Calculated properties

MoN(CO)* dissociation to Mo(CO)* and N* on β-Mo2N(001) (Mo/N termination) / rev-vdW-DF2 (remark: the saddle has no imaginary mode on a rigid slab) / d(Mo–N) at the transition state for the bond being cleaved: 2.79 Å / net atomic Bader charges summed over the adsorbate in the transition state: -1.42 e / ZPE difference between transition state and initial state: -0.04 eV
elementary step *Mo((CH3)3CN)(N(CH3)2) → *Mo(N(CH3)2) + *(CH3)3CN over Mo(111) / rev-vdW-DF2 / d(Mo–N) at the transition state for the bond being cleaved: 3.08 Å / TS imaginary mode frequency with a frozen slab (absolute value): 39 cm-1 / net atomic Bader charges summed over the adsorbate in the transition state: -1.21 e / ZPE difference between transition state and initial state: -0.03 eV